According to DFT-r2SCAN, MoBeN2 (P63/mmc) has a D_calc of 6.68 g/cm^3 and a cohesive energy of 5.49 eV/atom.
At the DFT-r2SCAN level, NiTi2P2 (Pmn21) shows a bulk modulus of 172 GPa, a shear elastic modulus of 95 GPa and a Young's modulus of 240 GPa.
According to DD-r²SCANH with spin-orbit coupling, β-Tl2TeO3 has an offset of the lowest direct gap above the band gap computed with DD-r²SCANH of 0.03 eV.
At the DFT-r2SCAN level, β-SiC shows an E_f of -0.30 eV/atom. In experiments on SiC (F-43m), the formation enthalpy is -65.3 kJ/mol (β, cubic, 298 K).
According to DFT-r2SCAN, PdNa2C2 (Immm) has a net spin moment of 0.00 μB/atom.
At the DFT-r2SCAN level, NiCoCa2Ge4 (Amm2) shows a net spin moment of 0.00 μB/atom.
According to DFT-HSE06, TlCsTe2 (I4/mcm) has an E_f of -0.65 eV/atom.
According to DFT-r2SCAN, CrLi4N3 (Cmce) has a D_calc of 2.70 g/cm^3, an energy relative to competing phases of 15 meV atom⁻¹ and a cohesive energy of 3.80 eV/atom.